We ran PBEsol on the point defect Sr_Rb (site 1 of 2) in Rb2SBr3I3 (R3m) (25% Sr) and found that its calculated widest gap near the Fermi level is 0.474 eV and its calculated gap between filled and empty levels is 0.000 eV.
When the point defect Se_Br in CdSbS2Br (C2/m) (25% Se) is calculated with HSE06 (remark: doubtful), the calculated widest gap near the Fermi level is 1.205 eV.
We ran PBEsol on N substituting for S in Mg2Zn2SSe3 (P3m1) (1 in 4) and found that its calculated widest gap near the Fermi level is 1.799 eV and its calculated gap between filled and empty levels is 0.000 eV.
We ran HSE06 on the neutral point defect V_N (next to 2 B) in Al2B3N4P (Cm) (30-atom cell) (remark: doubtful) and found that its calculated widest gap near the Fermi level is 0.936 eV, its net spin moment of the cell is 0.250 μB and its largest spin moment on one atom is 0.031 μB.
We ran HSE06 on Mg2GeSiN4 (P21) and found that its calculated widest gap near the Fermi level is 4.891 eV and its calculated gap between filled and empty levels is 4.891 eV.
Experimentally, undoped TiO2 (rutile, P42/mnm) has a band gap of 3.0 eV. We ran HSE06 on a neutral Ti vacancy in rutile TiO2 (P42/mnm) (24-atom cell) and found that its calculated widest gap near the Fermi level is 1.857 eV, its calculated gap between filled and empty levels is 0.000 eV, its net spin moment of the cell is 4 μB and its largest spin moment on one atom is 0.370 μB.
When W3MoS6Se2 (Pm) is calculated with GFN1-xTB (tight binding), the calculated widest gap near the Fermi level is 1.118 eV and the calculated gap between filled and empty levels is 1.118 eV.
When the neutral point defect Ga_In (next to 1 Ga and 3 S) in In2Ga2SSe3 (P3m1) (32-atom cell) is calculated with PBE+D3(BJ), the calculated widest gap near the Fermi level is 0.617 eV and the calculated gap between filled and empty levels is 0.617 eV.
When YScInN3 (P3m1) is calculated with PBE, the calculated widest gap near the Fermi level is 1.188 eV and the calculated gap between filled and empty levels is 1.188 eV.
We ran HSE06@PBE on the neutral point defect V_Hf in HfCl4 (P-1) (30-atom cell) (remark: doubtful) and found that its calculated widest gap near the Fermi level is 2.496 eV.
We ran HSE06@PBE on InAlPAs (R3m) and found that its calculated widest gap near the Fermi level is 1.980 eV and its calculated gap between filled and empty levels is 1.980 eV.
When BaPt2S3 (P41212) is calculated with PW91, the calculated widest gap near the Fermi level is 0.924 eV and the calculated gap between filled and empty levels is 0.924 eV.
We ran HSE06 on Cs6OCl4 (R-3c) and found that its calculated widest gap near the Fermi level is 3.438 eV and its calculated gap between filled and empty levels is 3.438 eV.
When In3Ga2AlP6 (P3m1) is calculated with HSE06@PBE, the calculated widest gap near the Fermi level is 1.561 eV and the calculated gap between filled and empty levels is 1.561 eV.
When Al2B12CN13 (P1) (close pair) is calculated with HSE06 (remark: doubtful), the calculated widest gap near the Fermi level is 2.438 eV.
We ran HSE06 on a neutral Mo vacancy in WMoTe4 (P-6m2) (24-atom cell) (remark: doubtful: the step to a band edge, which was taken from another method's bands, may not hold here) and found that its calculated widest gap near the Fermi level is 0.234 eV and its calculated gap between filled and empty levels is 0.234 eV.